Simulation summary

We ran PET-OMat-S (machine-learned potential) on CsRbOsCl4Br2 (I-4m2) and found that its shear modulus (Hill average) is 5.24 GPa, its Young's modulus (Hill average) is 13.09 GPa, its elastic constant C11 is 16.24 GPa, its elastic constant C12 is 5.11 GPa, its elastic constant C13 is 5.64 GPa and its elastic constant C33 is 13.30 GPa.